DFT results

HSE06//r²SCAN+rVV10 run on InP (110) surface, bare before adsorption, with 2.0 × 10¹⁴ O atoms/cm² adsorbed, periodic surface cell, 1.47 nm² in area (remark: a rebuilt layer, which a real surface needn't reach; r2SCAN+rVV10 missed its lab check on level shifts) finished: shift of the vacuum level from the unmodified surface (against the potential deep in the slab) = 0.00 eV
rev-vdW-DF2//r²SCAN+rVV10 run on restructured a-Al2O3 with F after adsorption of 7.2 HF molecules per nm², periodic surface cell, 1.11 nm² in area (remark: a rebuilt layer, which a real surface needn't reach; one patch of a glass that a learned potential made) finished: shift of the vacuum level from the unmodified surface (against the potential deep in the slab) = -0.74 eV
r²SCAN+rVV10 run on GaN(10-10) with OH singly capping each uppermost Ga and H singly capping each uppermost N, 1.0 OH per nm² of which are substituted by Cl, periodic surface cell, 0.99 nm² in area finished: shift of the vacuum level from the unmodified surface (against the potential deep in the slab) = 0.26 eV
RPBE//r²SCAN+rVV10 run on reconstructed fluorinated wurtzite ZnO(10-10) surface bearing F, after adsorption of 1.5 HF molecules per nm², periodic surface cell, 1.34 nm² in area (remark: a rebuilt layer, which a real surface needn't reach) finished: shift of the vacuum level from the unmodified surface (against the potential deep in the slab) = -0.23 eV
r²SCAN+rVV10 run on hydroxylated h-La2O3(0001) (rearranged, surface OH) after OH → Cl substitution at 2.5 nm⁻², periodic surface cell, 1.20 nm² in area (remark: a rebuilt layer, which a real surface needn't reach) finished: shift of the vacuum level from the unmodified surface (against the potential deep in the slab) = 0.99 eV
RPBE//r²SCAN+rVV10 run on fluorinated MgO(111), with 13.1 bridging F per nm², after adsorbing 6.6 HF per nm², 0.92 nm² cell (remark: a rebuilt layer, which a real surface needn't reach) finished: shift of the vacuum level from the unmodified surface (against the potential deep in the slab) = -0.35 eV
HSE06//r²SCAN+rVV10 run on α-quartz SiO2(0001), F coverage 9.7 nm⁻², following replacement of 2.1 O nm⁻² with 2 F per replaced O, periodic surface cell, 1.44 nm² in area finished: shift of the vacuum level from the unmodified surface (against the potential deep in the slab) = 0.02 eV
RPBE//r²SCAN+rVV10 run on diamond(100)-(2×1), with one H on each dimer atom, after adsorbing 1.0 HF per nm², 1.01 nm² cell (remark: a rebuilt layer, which a real surface needn't reach; r2SCAN+rVV10 missed its lab check on level shifts) finished: shift of the vacuum level from the unmodified surface (against the potential deep in the slab) = 0.23 eV
HSE06//r²SCAN+rVV10 run on Ge(110):H with one H on every top-layer Ge atom, after uptake of 0.7 HCl per nm², periodic surface cell, 1.36 nm² in area (remark: a rebuilt layer, which a real surface needn't reach; r2SCAN+rVV10 missed its lab check on level shifts) finished: shift of the vacuum level from the unmodified surface (against the potential deep in the slab) = 0.26 eV
r²SCAN+rVV10 run on initially unpassivated, dimerized silicon (100) in the buckled p(2×2) structure, after taking up 5.1 HCl per nm² by adsorption, periodic surface cell, 1.18 nm² in area (remark: a rebuilt layer, which a real surface needn't reach; this method missed its lab check on level shifts) finished: shift of the vacuum level from the unmodified surface (against the potential deep in the slab) = 0.33 eV
HSE06//r²SCAN+rVV10 run on monolayer-H-terminated 4H-SiC(0001), one H per surface Si atom, after adsorbing 12.2 H per nm², periodic surface cell, 0.98 nm² in area (remark: a rebuilt layer, which a real surface needn't reach; on the hexagonally stacked one of this polytype's two terraces; r2SCAN+rVV10 missed its lab check on level shifts) finished: shift of the vacuum level from the unmodified surface (against the potential deep in the slab) = -0.54 eV
HSE06//r²SCAN+rVV10 run on β-Si3N4(10-10) with 4.5 NH2 and 4.5 NH per nm², after adsorbing 4.5 HF per nm², 1.32 nm² cell finished: shift of the vacuum level from the unmodified surface (against the potential deep in the slab) = 0.34 eV
rev-vdW-DF2//r²SCAN+rVV10 run on initially bare α-MoO3(010), after replacing 5.4 O per nm² by S, periodic surface cell, 1.29 nm² in area (remark: the slab may be too thin) finished: shift of the vacuum level from the unmodified surface (against the potential deep in the slab) = -0.89 eV